Calculated properties

MS1 gives Ag at the Au position (7-fold site) in monoclinic Au₃Sn₂Sb₂ (space group C2/m) (1/12 substitution) a N(E) within ~0.4 eV of EF of 0.412 states/eV per atom.